Computed values

| Crystal | observed | Method | Remark | Result |
|---|---|---|---|---|
| YCuO$_2$(11$\bar{2}$2) on an InAs(100) substrate | - | r²SCAN+rVV10 | - | work of separation 0.95 J/m²; shortest distance across 2.15 Å; interface dipole -0.77 eV |
| MgF$_2$(100) on a LaGaO$_3$(100) substrate | - | r²SCAN+rVV10 | - | work of separation 1.65 J/m²; shortest distance across 1.95 Å; interface dipole 1.34 eV |
| NdS(100) on a Ni$_2$Si(100) substrate | - | r²SCAN+rVV10 | - | work of separation 2.23 J/m²; shortest distance across 2.15 Å; contact potential -2.13 eV |
| ZrS$_3$(001) on an YOF(0001) substrate | - | r²SCAN+rVV10 | - | work of separation 0.26 J/m²; shortest distance across 2.96 Å; interface dipole 0.00 eV |
| TiSb$_2$(110) on a SnWO$_4$(010) substrate | - | r²SCAN+rVV10 | this method failed a lab check: work of separation | work of separation 0.66 J/m² |
| Ti$_2$Se(010) on a Mo(110) substrate | - | r²SCAN+rVV10 | - | work of separation 3.80 J/m²; shortest distance across 2.45 Å; contact potential -0.97 eV |
| Fd-3m Ge(100) on I4/mcm RbN3(001) | - | r²SCAN+rVV10 | - | work of separation 0.60 J/m²; shortest distance across 2.06 Å; interface dipole 0.69 eV |
| Pmn21 WTe2(001) on Pnma Sr2Sn(101) | - | r²SCAN+rVV10 | this method failed a lab check: work of separation | work of separation 1.05 J/m² |
| P63/mmc Cr2AlC(0001) on R3m Sb2TeSe2(0001) | - | r²SCAN+rVV10 | this method failed a lab check: work of separation | work of separation 1.85 J/m² |
| KHoS$_2$(10$\bar{1}$4) on a Li$_2$Se(110) substrate | - | r²SCAN+rVV10 | - | work of separation 0.69 J/m²; shortest distance across 2.48 Å; interface dipole -0.88 eV |
| Y(0001) on Pd2Si(11−21) (Fe2P structure) | - | r²SCAN+rVV10 | this method failed its lab check | work of separation 3.28 J/m²; work of adhesion (at most twice the metal's surface energy) 2.42 J/m²; contact angle 0 degrees |
| Fm-3m TiC(100) on P-3m1 HfS2(0001) | - | r²SCAN+rVV10 | this method failed a lab check: work of separation | work of separation 0.55 J/m² |
| Sb$_2$Te(0001) on a MoP(0001) substrate | - | r²SCAN+rVV10 | - | work of separation 2.41 J/m²; shortest distance across 2.67 Å; contact potential 0.03 eV |
| Cu$_2$SiSe$_3$(010) on an AlSb(110) substrate | - | r²SCAN+rVV10 | - | work of separation 0.59 J/m²; shortest distance across 2.44 Å; interface dipole 0.46 eV |
| KCuO$_2$(110) on a BaPdS$_2$(110) substrate | - | r²SCAN+rVV10 | - | work of separation 0.90 J/m²; shortest distance across 2.76 Å; interface dipole -0.35 eV |
| film of Ag(111) on molybdite-type MoO$_3$(100) | - | r²SCAN+rVV10 | this method failed a lab check: a work of adhesion's change between two substrates | work of separation 0.69 J/m²; work of adhesion (at most twice the metal's surface energy) 0.69 J/m²; contact angle 116 degrees |
| NbGa$_3$(101) on a Sb$_2$TeSe$_2$(0001) substrate | - | r²SCAN+rVV10 | this method failed a lab check: work of separation | work of separation 1.20 J/m² |
| AlGaN$_2$(100) [wurtzite (11-20)] on a Sm$_2$O$_2$S(01$\bar{1}$1) substrate | - | r²SCAN+rVV10 | - | work of separation 1.72 J/m²; shortest distance across 1.80 Å; interface dipole 0.79 eV |
| film of Cu(001) on TaN(11$\bar{2}$0) (ε-TaN type) | - | r²SCAN+rVV10 | - | work of separation 2.08 J/m²; work of adhesion (at most twice the metal's surface energy) 2.08 J/m²; contact angle 88 degrees; spacing 1.88 Å |
| YGe(010) on a bcc W(111) substrate | - | r²SCAN+rVV10 | - | work of separation 3.40 J/m²; shortest distance across 2.58 Å; contact potential -1.64 eV |
| P4/mmm Sr2Nb5O9(001) on P6422 TaSi2(0001) | - | r²SCAN+rVV10 | - | work of separation 2.28 J/m²; shortest distance across 2.31 Å; contact potential -1.57 eV |
| Pm-3m SrTiO3(110) on R3m BaTiO3(11-20) | - | r²SCAN+rVV10 | - | work of separation 2.85 J/m²; shortest distance across 2.05 Å; interface dipole 0.01 eV |
| Pd(001) on Al2O3(100) (β-gallia structure) | Pd on Al2O3 (α): work of adhesion 1 J/m² ((0001) face, liquid metal, in He, sessile drop contact angle) | r²SCAN+rVV10 | this method failed a lab check: a work of adhesion's change between two substrates | work of separation 0.86 J/m²; work of adhesion (at most twice the metal's surface energy) 0.86 J/m²; contact angle 126 degrees |
| P-3m1 Cs2PtC2(11-20) on Pnma Ca2Sn(100) | - | r²SCAN+rVV10 | - | work of separation 0.77 J/m²; shortest distance across 2.58 Å; interface dipole -1.20 eV |
| film of Sr(001) on rock salt-type ZrC(001) | - | r²SCAN+rVV10 | - | work of separation 1.09 J/m²; work of adhesion (at most twice the metal's surface energy) 0.84 J/m²; contact angle 0 degrees; spacing 2.66 Å |
| BiOF(001) on a Zn$_3$Mo$_2$O$_9$(001) substrate | - | r²SCAN+rVV10 | - | work of separation 0.88 J/m²; shortest distance across 2.01 Å; interface dipole -0.73 eV |
| film of Cu(001) on Si$_3$N$_4$(0001) (β-silicon nitride type) | - | r²SCAN+rVV10 | this method failed its lab check | work of separation 1.43 J/m²; work of adhesion (at most twice the metal's surface energy) 1.43 J/m²; contact angle 107 degrees |
| SrN$_2$O$_6$(110) on a CdZnTe$_2$(100) [zincblende (110)] substrate | - | r²SCAN+rVV10 | - | work of separation 0.31 J/m²; shortest distance across 2.39 Å; interface dipole -0.08 eV |
| SrTe(100) on a TiO$_2$(112) [I4$_1$/amd] substrate | - | r²SCAN+rVV10 | - | work of separation 0.46 J/m²; shortest distance across 2.36 Å; interface dipole -1.02 eV |
| I4/mmm CsAuCl3(001) on I-4 ZnGa2S4(100) | - | r²SCAN+rVV10 | - | work of separation 0.12 J/m²; shortest distance across 3.49 Å; interface dipole -0.22 eV |
| P42/nmc ZrO2(001) on I41/amd BaCu2O2(001) | - | r²SCAN+rVV10 | - | work of separation 0.72 J/m²; shortest distance across 1.82 Å; interface dipole 0.16 eV |
| Cu(100) on a LaRu$_2$(100) substrate | - | r²SCAN+rVV10 | - | work of separation 2.79 J/m²; shortest distance across 2.42 Å; contact potential 0.77 eV |